First-principles data

Within rev-vdW-DF2, Bi2InSbSTe5 (Pm) (remark: doubtful: the cell and its end members may not have kept one structure) is found to have a Bi<sub>2</sub>Sb<sub>2</sub>STe<sub>5</sub>–Bi<sub>2</sub>In<sub>2</sub>STe<sub>5</sub> mixing energy (P2/m endmembers as reference) of -5.705 meV per atom.